Simulation summary

When an isolated Ir adatom on Al(111) under 3% biaxial compressive strain is calculated with r²SCAN+rVV10, the adatom–surface-atom exchange energy is -2.057 eV.

We ran RPBE on a Co adatom on Ni(100) and found that its adatom–surface-atom exchange energy is -0.130 eV.